Computed values

amorphous In-Ga-Zn oxide (In:Ga:Zn = 2:1:1), O vacancy (charge +2)
functional: DFT-r2SCAN
remark: not checked against measurements; a learned potential made the glass; with the core hole its sign may differ; some sites aren't minima in HSE06; some sites include a lasting rearrangement of the glass
O 1s initial-state core-level shift, 1σ across 34 sites, per-site mean over O within 4 Å of the defect, relative to the same atoms without the defect: 0.14 eV

amorphous In-Ga-Zn oxide (In:Ga:Zn = 1:4:1), O vacancy (charge +2)
functional: DFT-r2SCAN
remark: not checked against measurements; a learned potential made the glass; with the core hole its sign may differ; most sites include a lasting rearrangement of the glass
O 1s initial-state core-level shift, 1σ across 34 sites, per-site mean over O within 4 Å of the defect, relative to the same atoms without the defect: 0.14 eV